{"compound": "a-InGaZnO4 (low density, 5.24 g/cc)", "system": "Zn atom (neighbours O at 1.90, 1.98 and 2.06 Å; H at 1.62 Å; nearest metal Zn at 2.77 Å; 1.62 Å from the defect) at an O vacancy holding two H (charge 0; as two H on metals; the missing O was bonded to 2 In and 2 Zn; nearest metals In at 1.9 Å, In at 2.2 Å, Zn at 2.3 Å, Zn at 2.3 Å and Ga at 3.4 Å)", "method": "r2SCAN", "remark": "such values missed their lab check; a learned potential made the glass; the sign means little, as η is near 1", "quadrupole coupling C_Q of ⁶⁷Zn [MHz]": 24.8, "field-gradient asymmetry η": 0.90}
{"compound": "bare Ir(111)", "system": "Cl atom (bonded to Mo) of intact adsorbed MoCl5, coverage 0.98 per nm²", "method": "r2SCAN ΔSCF on r2SCAN+rVV10 geometries", "remark": "not checked against measurements; may be in another magnetic state", "initial-state part of the Cl 2p3/2 shift (relative to Cl bonded to H in gaseous HCl, after adding the adsorbate-free surface's work function) [eV]": -0.42}
{"compound": "HfCl4 adsorbed on GaN(0001), with OH on three in four of the top Ga atoms and H2O on the rest", "system": "coverage 0.95 per nm², intact", "method": "RPA+rSE@PBEsol//r2SCAN+rVV10", "remark": "not checked against measurements; the slab has an unscreened polarization field; the surface is metastable, as it has a lower form; a bond of the surface opens", "adsorption energy (negative if bound) [eV]": -2.23}
{"compound": "gaseous MoCp(NH2)", "system": "name: amido(cyclopentadienyl)molybdenum", "method": "ωB97M-V//ωB97X-D3(BJ)", "electronic energy of the quintet relative to the triplet [eV]": 0.27}
{"compound": "Hf(OMe)4 adsorbed on bare β-Mo2N(001)", "system": "not dissociated, surface concentration 0.69E14 cm-2", "method": "rev-vdW-DF2", "remark": "the same calculation in r2SCAN+rVV10 missed its lab check; counts from the monomer, though the vapour can be largely dimers; the surface is metastable, as it has a lower form", "adsorption energy (negative if bound) [eV]": -3.74}
{"compound": "amorphous Si3N4 with 4.3 NH2 and 4.3 NH per nm²", "system": "reaction [C11H19O2]* + Hf(NMe2)4 → NMe2* + [C11H19O2]Hf(NMe2)3 (Hf(NMe2)4 = tetrakis(dimethylamido)hafnium) at a full inhibitor layer of 2,2,6,6-tetramethyl-3,5-heptanedione (enol) (bound by Hthd + NH2* → C11H19O2* + NH3; 1.7 per nm²), less one molecule per cell,, 1.16 nm² cell, gas at 10 Pa", "method": "transition-state theory on r2SCAN+rVV10", "remark": "not checked against measurements; from a constrained structure, not a true saddle; its edge-sharing tetrahedra may be unusually reactive; one patch of a glass that a learned potential made; other bonds change too; the final products' energy is unknown; the reference layer relaxed to a lower form; the slab has a lower form; with estimated vibrations", "log10 of the net rate per site in s⁻¹, ignoring competing reactions (150 °C)": -56.9, "log10 of the net rate per site in s⁻¹, ignoring competing reactions (250 °C)": -47.5, "log10 of the net rate per site in s⁻¹, ignoring competing reactions (350 °C)": -41.1}
{"compound": "formation of 2 OH* from H2O* and O* on the Co/Si-terminated (110) facet of CoSi2", "method": "r2SCAN+rVV10//rev-vdW-DF2", "remark": "not checked against measurements", "reaction energy (each species adsorbed separately) [eV]": -0.24}
{"compound": "wurtzite GaN with Mg on 8.33% of the cation sites and Hf on 8.33% of the cation sites", "system": "(0001) film at -2% biaxial strain, one quasi-random Ga40Mg4Hf4N48 cell", "method": "LDA", "remark": "not checked against measurements", "electromechanical coupling kt² [%]": 2.3}
{"compound": "gas-phase reaction Zr(GeH3)Cl3 → ZrCl3 + GeH3", "method": "a collision-limit estimate on ωB97M(2)//PBE0-D3(BJ)", "remark": "not checked against measurements", "log10 of an upper bound on the high-pressure rate constant in s⁻¹ (200 °C)": -7.0, "log10 of an upper bound on the high-pressure rate constant in s⁻¹ (300 °C)": -2.6, "log10 of an upper bound on the high-pressure rate constant in s⁻¹ (400 °C)": 0.4}
{"compound": "tetragonal SnO2 (P42/mnm) doped with 8.6×10²⁰ cm⁻³ Nb (3.12% of the Sn sites)", "system": "neutral dopants arranged periodically, fixed undoped r2SCAN cell, without spin-orbit interaction", "method": "r2SCAN", "remark": "not checked against measurements; its carriers are neither clearly free nor bound", "dopant scattering potential for electrons (rms matrix element times cell volume, between states 0.66 Å⁻¹ apart and 1.28 eV from the band edge) [eV Å³]": 68}
{"compound": "Au_6 on α-cristobalite SiO2(101) with 4.9 F/nm²", "system": "minimum-energy configuration found, non-reacted with the surface", "method": "rev-vdW-DF2", "remark": "the same calculation in r2SCAN+rVV10 missed its lab check; the flat form isn't level", "binding energy per atom against isolated adatoms (positive if bound) [eV]": 1.87, "energy to detach one atom as an isolated adatom [eV]": 3.06, "energy per atom relative to the bulk metal [eV]": 1.31, "binding energy per atom against free atoms (positive if bound) [eV]": 2.06, "energy to split into adsorbed clusters of 4 and 2 atoms [eV]": 2.72, "energy to split into adsorbed clusters of 3 and 3 atoms [eV]": 3.97}
{"compound": "gaseous methanesulfonic acid (MeSO3H)", "system": "S atom (bonded to 3 O and C), isolated molecule", "method": "HSE06 ΔSCF on r2SCAN+rVV10 geometries", "core-level S 2p3/2 binding energy (from the vacuum level, calibrated to one measured line) [eV]": 175.07, "core-level S 2p3/2 binding-energy shift (relative to S bonded to 2 H in gaseous H2S) [eV]": 4.87}